compound	symmetry	system	theory	volume [Å³ per atom]
ordered HfMo0.5W0.5O5	Pm	(001) biaxial strain, ε = +1%	PBEsol	12.9
Ti2Mo2CN	Imm2	-	r²SCAN	12.6